DFT results

## bilayer of GaSe-type In2SeTe (Se-In-In-Te from the bottom) in AbbA AbbA stacking, stacking notation starts at the bottom, capitals mark anions
rev-vdW-DF2 results
remark: not checked against measurements; sensitive to the choice of valence shells
energy referenced to the AbbA BccB configuration: 101.80 meV per unit cell
interlayer distance between facing atomic planes: 3.941 Å